formula & space group & method & remark & energy of mixing from PdCu4 and PdAu4 in the I4/m structure [meV/atom] \\
\hline
PdCu3Au & Cm, #8 & r²SCAN & doubtful & -16.92 \\